Calculated properties

formula; symmetry; theory; remark; result; experiment
SrCu2SiS4; I-42m, No. 121; r2SCAN; -; ε_∞ (r2SCAN) 6.40; -
B2 LaMg; Pm-3m; PBE; -; formation energy per atom -0.12 eV/atom; formation enthalpy -24.3 kJ/mol (β-brass type, 292 K)
CsRuO3; Pbcm, No. 57; r2SCAN; -; "density ρ 4.74 g/cc; ΔE vs. competing phases 210 meV/atom; crystal binding energy relative to isolated atoms 4.30 eV/atom"; -
BaAl2; Fd-3m, No. 227; r2SCAN; -; V/N 25.6 Å3/atom; -
Co2TaWTe2; R3m, No. 160; r2SCAN+rVV10; the magnetic order is undecided; net spin moment 0.17 μB/atom; -
NiMnSe2; Pna2_1, No. 33; r2SCAN; -; net spin moment 0.75 μB/atom; -
Pt2SeBr2; I-4m2; HSE06; -; calculated E_g 1.89 eV; -
lithium perchlorate; F-43m, No. 216; PBE; -; "density ρ 1.77 g/cc; crystal binding energy relative to isolated atoms 2.92 eV/atom"; LiClO4 (Pnma): density 2.43 g/cm³ (given as specific gravity)